Computed values

r2SCAN with semicore states predicts that an O atom (bonded to 3 Ga at 1.90 to 1.96 Å) in a-InGaO (In:Ga = 1:1) (defect-free, quenched sample 2) (remark: such values missed their lab check; a learned potential made the glass) has a ¹⁷O NMR quadrupolar coupling parameter C_Q of 4.34 MHz. r2SCAN with semicore states predicts that an O atom (bonded to 2 Ga and 2 Zn at 1.90 to 2.35 Å) in a-GaZnO (Ga:Zn = 1:1) (defect-free, quenched sample 1) (remark: such values missed their lab check; a learned potential made the glass) has a ¹⁷O NMR quadrupolar coupling parameter C_Q of -3.81 MHz. r2SCAN with semicore states gives an O atom (bonded to 1 In, 2 Ga and 1 Zn at 1.89 to 2.28 Å) in amorphous 1:3:2 indium-gallium-zinc oxide (defect-free, quenched sample 4) (remark: such values missed their lab check; a learned potential made the glass) a ¹⁷O NMR quadrupolar coupling parameter C_Q of -3.01 MHz. DFT-r2SCAN gives an O atom (bonded to 1 Ga and 3 Zn; 2.67 Å from the defect) at an O vacancy holding one H (charge -1; as H on metal; the missing O was bonded to 1 Ga and 2 Zn; nearest metals Ga at 1.5 Å, Zn at 1.7 Å, Zn at 1.8 Å, Zn at 2.7 Å and Ga at 3.3 Å) in amorphous 1:3:6 indium-gallium-zinc oxide (remark: such values missed their lab check; a learned potential made the glass; metals trap two of the electrons, and in HSE06 such forms are almost never as stable as charge +1) a ¹⁷O NMR quadrupolar coupling parameter C_Q of 3.51 MHz and an EFG asymmetry parameter η of 0.61.